Calculated properties

Q: What does r2SCAN+rVV10 give for the 180° domain wall on (21-30) in wurtzite AgI (an IDB* with a kink every 2½ cells, whose step moves those kinks, at +3% biaxial strain across the polar axis) (remark: not checked against measurements; the functionals may have ended in unlike forms of the wall)?
A: The wall energy is 15.3 mJ/m².

Task: estimate the r2SCAN on r2SCAN+rVV10 geometries result for the 180° domain wall on (010) in polar orthorhombic (Pca21) Zr0.875Ce0.125O2 (with the tetragonal pattern reversed and the polar layers in register, which is locally Pbca, one random arrangement of 168 sites) (remark: not checked against measurements).
Answer: wall energy -12 mJ/m²

Task: estimate the PBEsol result for the 180° domain wall on (11-20) in R3c LiNbO3 (the Y wall) (remark: not checked against measurements).
Answer: wall energy 143.7 mJ/m², domain-wall sideways-motion barrier per unit area (entire wall advancing one step) 34.2 mJ/m² and change in polarization across the domain wall 160.0 μC cm⁻²